First-principles data

Within DFT-r2SCAN, monoclinic Sn2MnY2 (space group C2/m) is found to have a mean atomic volume of 25.0 Å^3/atom. Within DFT-HSE06, monoclinic AgTlKCl6 (space group C2) is found to have a maximum magnitude of the atomic-sphere moment μ(Ag) of 0.43 Bohr magnetons and a maximum magnitude of the atomic-sphere moment μ(Cl) of 0.12 Bohr magnetons. orthorhombic CaAsO3 (space group Cmcm) was studied in DFT-r2SCAN, where its ⟨q_Bader⟩(Ca) equals 1.64 e, its ⟨q_Bader⟩(As) equals 2.15 e and its ⟨q_Bader⟩(O) equals -1.27 e. hexagonal RhMgP (space group P-62m) was studied in DFT-r2SCAN, where its wavelength of the dip in R(λ) equals 480 nm and its reflectance at the dip equals 34 %. orthorhombic IrMgAs (space group Pnma) was studied in DFT-r2SCAN, where its Ir 5d PDOS per atom integrated over occupied states equals 8.2, its occupied Ir 5d band centre relative to E_F equals -3.52 eV, its As 4s PDOS per atom integrated over occupied states equals 1.7, its occupied As 4s band centre relative to E_F equals -12.82 eV, its As 4p PDOS per atom integrated over occupied states equals 3.9 and its occupied As 4p band centre relative to E_F equals -5.49 eV. tetragonal CrLiH4 (space group I41/amd) was studied in DFT-r2SCAN, where its Cr–H nearest-neighbor distance equals 1.81 Å and its Li–H nearest-neighbor distance equals 1.96 Å. hexagonal TiHf5 (space group P-62m) was studied in DFT-r2SCAN, where its density of states at the Fermi energy including spin-orbit interaction equals 0.70 per eV per atom and its cohesive energy including spin-orbit coupling equals 5.77 eV/atom. monoclinic Al4W3Ge2 (space group C2) was studied in DFT-r2SCAN, where its small-sphere absorption in water over the 400–700 nm range equals 8.9 μm²/μm³ and its small-sphere absorption in water over the 700–1350 nm range equals 4.4 μm²/μm³. Ba12Pd5Cu (space group C2/m) was studied in r²SCAN+rVV10, where its mean atomic volume equals 45.3 Å^3/atom. rhombohedral Rh3MnK3S8 (space group R-3m) was studied in DFT-r2SCAN, where its average electron effective mass equals 0.95 mₑ. cubic Al4Ir4Sr3 (space group I-43m) was studied in DFT-r2SCAN, where its computed band gap with SOC equals 0.00 eV. rhombohedral NbCe4O10 (space group R-3m) was studied in r²SCAN+U, where its O 2p PDOS per atom integrated over occupied states equals 4.7 and its occupied O 2p band centre relative to E_F equals -4.04 eV. Within DFT-r2SCAN, tetragonal Zn3Au4Hf (space group P4/mmm) is found to have a computed energy gap of 0.00 eV. Within r²SCAN+U, monoclinic V6KO11 (space group P21) is found to have an electron effective mass along [010] of 4.9 mₑ, an electron effective mass at 5° from the a axis of 6.3 mₑ and an electron effective mass m_e* at 5° from the (001) normal of 12 mₑ. Within DFT-r2SCAN, cubic Mn2Ta (space group Fd-3m) is found to have a small-sphere absorption in water over the 400–700 nm range of 10 μm²/μm³ and a small-sphere absorption in water over the 700–1350 nm range of 3.7 μm²/μm³. Within DFT-r2SCAN, tetragonal PdSr2O4 (space group I4/mmm) is found to have an EFG tensor eigenvalue V_zz for Sr of -3.22 ×10²¹ V/m², an EFG asymmetry parameter η at the Sr site of 0.00, an absolute value of eQV_zz/h at the strontium nucleus of 23.8 MHz and a highest Sr NQR frequency of 3.96 MHz. monoclinic U3Rb4Si4O17 (space group C2/m) was studied in DFT-HSE06, where its computed energy gap equals 2.50 eV. rhombohedral GaAu2AgSc4 (space group R-3m) was studied in DFT-r2SCAN, where its plasma frequency equals 4.62 eV, its RMS Fermi velocity equals 5.07 ×10⁵ m/s, its electrical resistivity times electron MFP equals 12.2 ×10⁻¹⁶ Ω m², its min. plasma freq. equals 4.43 eV, its Drude plasma energy (maximum over directions) equals 4.70 eV and its resistivity scaling figure of merit ρλ for the best axis equals 11.7 ×10⁻¹⁶ Ω m². Within DFT-r2SCAN, tetragonal In2CuPd9 (space group P4/mmm) is found to have a reflectivity at 450 nm of 56 %, a reflectivity at 550 nm of 62 %, a reflectivity at 633 nm of 64 % and a reflectivity at 650 nm of 65 %. Within DFT-r2SCAN, Ba2PtSnO6 (space group R-3m) is found to have a dE_g/dP of 32.7 meV/GPa, a computed bandgap volume deformation potential α_V of -3.93 eV, a computed slope of the minimum direct gap vs. ln(V/V_0) of -3.52 eV and a bulk modulus of 120 GPa. tetragonal Ni4YCaSi4 (space group P4/mmm) was studied in DFT-r2SCAN, where its ⟨q_Bader⟩(Ca) equals 1.38 e, its ⟨q_Bader⟩(Y) equals 1.73 e, its ⟨q_Bader⟩(Ni) equals -0.59 e and its ⟨q_Bader⟩(Si) equals -0.19 e. Within DFT-r2SCAN, cubic ZnIrHfMg (space group F-43m) is found to have a G of 55.0 GPa, a modulus of elasticity of 146 GPa, a Poisson's ratio ν of 0.33, a density ρ of 11.6 g/cc, a bulk modulus of 145 GPa and a universal anisotropy index A^U of 1.6. Within r²SCAN+rVV10, monoclinic PdY6Te5 (space group C2/m) is found to have a ΔE_f of -1.47 eV/atom. Within r²SCAN+rVV10, hexagonal La4P3Te (space group P63/mmc) is found to have a computed energy gap of 0.00 eV.